First-principles data

H interstitial near the HfO2/GaN(0001) interface, 1.1 Å into the amorphous HfO2 from interface 1, the Ga face, (0001), of GaN against HfO2, bonded to 1 O at charge +1, bonded to 1 Ga + 1 Hf at charge -1 / HISS (remark: one site in one model; a metastable level in HSE06; the H stays a proton, with its electrons on the stack's own atoms; its depth differs with its charge; the same calculation in HSE06 missed its lab check) / (0/-1) charge transition level above the VBM of GaN 2.07 eV
threefold-coordinated Si atom with one dangling bond and three N neighbours, near the interface between Si3N4 and GaN(1-100), 4.5 Å into the amorphous Si3N4 from interface 1 / HISS (remark: one site in one model; the same calculation in HSE06 missed its lab check) / (+1/-1) charge transition level above the VBM of GaN 3.68 eV
V_Ga near the interface of Al2SiO5 with the (0001) face of GaN, 1.5 Å into the GaN from interface 2, the N face, (000-1), of GaN against Al2SiO5, at a site bonded to 4 N / HISS (remark: one site in one model; the defect moves or rebonds away from this site; the same calculation in HSE06 missed its lab check) / (+2/+1) charge transition level above the VBM of GaN 2.31 eV / (+1/-1) charge transition level above the VBM of GaN 2.00 eV
gallium vacancy near the interface of SiO2 with the two polar faces of GaN, 6.0 Å into the GaN from interface 1, the Ga face, (0001), of GaN against SiO2, at a site bonded to 4 N / HSE06 (remark: one site in one model; not converged with the cell's size; an unsure charge correction; this method missed its lab check) / (-1/-2) charge transition level above the VBM of GaN 1.79 eV / depth of the (-1/-2) level below the GaN conduction band minimum 1.42 eV / (-1/-2) charge transition level above the VBM of amorphous SiO2 2.80 eV / E_C − E_t (-1/-2, a-SiO2) 4.67 eV / (-2/-3) charge transition level above the VBM of GaN 2.17 eV / depth of the (-2/-3) level below the GaN conduction band minimum 1.04 eV
oxygen vacancy near the Al2O3/GaN(0001) interface, 4.8 Å into the amorphous Al2O3 from interface 1, the Ga face, (0001), of GaN against Al2O3 / TASK (remark: one site in one model; a metastable level in HSE06; a lower state of another sort isn't counted; a lower structure may be missing; the same calculation in HSE06 missed its lab check) / (+2/+1) charge transition level above the VBM of GaN 1.52 eV
H interstitial near the interface of fully strained Al0.5Ga0.5N on GaN(0001), 2.7 Å into the GaN from interface 1, the Ga face, (0001), of GaN against Al0.5Ga0.5N, bonded to 1 N at charge +1, bonded to 3 Ga at charge -1 / HSE06 (remark: one site in one model; its depth differs with its charge; this method missed its lab check) / (+1/-1) charge transition level above the VBM of GaN 2.85 eV / depth of the (+1/-1) level below the GaN conduction band minimum 0.36 eV / (+1/-1) charge transition level above the VBM of Al0.5Ga0.5N 3.26 eV / depth of the (+1/-1) level below the Al0.5Ga0.5N conduction band minimum 0.89 eV
V_Ga near the interface of pseudomorphic Al0.25Ga0.75N on GaN(0001), 3.6 Å into the GaN from interface 1, the Ga face, (0001), of GaN against Al0.25Ga0.75N, at a site bonded to 4 N / HISS (remark: one site in one model; the same calculation in HSE06 missed its lab check) / (0/-1) charge transition level above the VBM of GaN 1.77 eV / (-1/-2) charge transition level above the VBM of GaN 2.27 eV / (-2/-3) charge transition level above the VBM of GaN 2.70 eV